Task: estimate the harmonic transition-state theory on RPBE//rev-vdW-DF2 result for the reaction HCN* → CN* + H* on Ir(100).
Answer: log10 of the forward rate constant in s⁻¹ at 200 °C 6.4, log10 of the forward rate constant in s⁻¹ at 300 °C 7.6, log10 of the forward rate constant in s⁻¹ at 400 °C 8.5, lg(k_rev/s⁻¹) at 300 °C, site-normalised, unit coverages 6.5 and log10 of the reactive uptake coefficient per gas-surface collision at T = 300 °C 0.0

Task: estimate the LAK on r2SCAN geometries result for an O atom (bonded to 3 Ga; 2.86 Å from the defect) at an O vacancy (charge 0; the missing O was bonded to 1 In and 2 Ga; nearest metals Ga at 1.5 Å, Ga at 1.7 Å, In at 2.2 Å, Ga at 3.5 Å and Ga at 3.6 Å) in indium gallium oxide (amorphous, 1 In per 5 Ga) (remark: such values missed their lab check; a learned potential made the glass).
Answer: ¹⁷O quadrupole coupling constant (C_Q) 6.44 MHz

Task: estimate the r2SCAN on HSE06 geometries result for the complex formed by a substitutional barium impurity at the hafnium site and a substitutional sulfur impurity at the oxygen site in m-hafnium oxide (charge +1, spin 1/2, on the O site with 3 Hf at a mean 2.08 Å, about C1 symmetry, nucleus: S with 2 O at 1.66 to 2.02 Å, 3 Hf at 2.48 to 3.21 Å and 1 Ba at 2.84 Å, part of the defect and with the most spin) (remark: this charge is never the stable one; the isotropic part lacks core polarization).
Answer: ³³S hfcc a_iso 221 MHz and b(³³S) [A∥ = a + 2b] 50.5 MHz

Q: What does HSE06 + one-dimensional multiphonon theory give for the complex formed by a substitutional boron impurity at the aluminum site and interstitial hydrogen in wurtzite aluminum nitride (net spin moment: 1 μB for charge 0, 0 μB for charge -1, metastable defect configuration for charge -1) (remark: one charge is never the lowest (negative U); such values missed their lab check badly, and real capture can be far faster)?
A: The σ_n(T = 300 K) for direct multiphonon capture of an electron at a defect of charge 0 is 5.4e-15 cm², the σ_n(T = 150 K) for direct multiphonon capture of an electron at a defect of charge 0 is 7.2e-15 cm², the σ_n(T = 450 K) for direct multiphonon capture of an electron at a defect of charge 0 is 4.6e-15 cm², the electron trapping coefficient at 300 K via direct multiphonon emission, trap charge state 0 prior to capture is 1.1e-07 cm³/s and the E_a of the electron capture cross section around 300 K, defect initially in charge state 0 is -0.01 eV.

Task: estimate the r2SCAN+rVV10//rev-vdW-DF2 result for the reaction MoH2Cp2* → MoH2(Cp)* + (Cp)* on Si-terminated Mo5Si3(110) (remark: this method puts whole depositions too far uphill).
Answer: reaction energy with each species adsorbed separately -1.53 eV

Q: What does optB88-vdW//rev-vdW-DF2 give for the reaction Al(Me-amd)I2* → Al(Me-amd)I* + I* on Al/Cu-terminated η2-CuAl(001) (axes b < c < a) (Me-amd: N,N'-dimethylacetamidinate) (remark: the same calculation in rev-vdW-DF2 missed its lab check)?
A: The forward barrier E_a,fwd, referenced to the adsorbed reactant is 0.12 eV and the transition-state energy relative to the gas-phase reactant is -2.81 eV.

Task: estimate the LAK on r2SCAN geometries result for 3C-SiC (F-43m) with Cd on 1.56% of the Si sites (7.6×10²⁰ cm⁻³) (periodic array of neutral dopants, at the undoped r2SCAN lattice, no spin-orbit coupling) (remark: not checked against measurements; one dopant per cell can't show mixed charge states).
Answer: free carriers per dopant in the host bands 0.00

Task: estimate the r2SCAN result for the complex formed by a substitutional boron impurity and a substitutional sulfur impurity in silicon-I (total magnetization (μB): 0 for q = +1, 1 for q = 0) (remark: this method missed its lab check).
Answer: transition level ε(1+/0) measured from the VBM 0.52 eV and transition level ε(1+/0) measured down from the CBM 0.26 eV